Simulation summary

low-density non-crystalline InGaZnO4 (mass density 4.75 g/cm³), O atom (bonded to 1 In, 1 Ga and 2 Zn; 3.78 Å from the defect) at an O vacancy holding one H (charge -1; as H on metal; the missing O was bonded to 2 In, 1 Ga and 1 Zn; nearest metals Zn at 2.1 Å, Ga at 2.2 Å, In at 2.6 Å, Ga at 3.2 Å and In at 3.2 Å); DFT-r2SCAN (remark: such values missed their lab check; a learned potential made the glass; it may ionize in a larger cell; metals trap two of the electrons, and in HSE06 such forms are almost never as stable as charge +1; includes a lasting rearrangement of the glass); C_Q (e²qQ/h) of ¹⁷O: -3.33 MHz; asymmetry η_Q of the quadrupole coupling tensor: 0.15